DFT results

Q: What does r2SCAN0 give for ordered AlP0.5As0.5 (P-4m2, tetragonal) (-3% biaxial strain in the (110) plane)?
A: The calculated electronic band gap is 2.75 eV.